Computed values

* missing O atom with S added, near the boundary of amorphous SiO2 on amorphous InGaZnO4 (model 2), 2.3 Å into the a-InGaZnO4 from interface 1: HSE (remark: one site in one model; shallow levels aren't counted; includes a wider rearrangement of the stack) stable charge with the Fermi level at the VBM of amorphous InGaZnO4 2 e, stable charge with the Fermi level at the CBM of amorphous InGaZnO4 0.00 e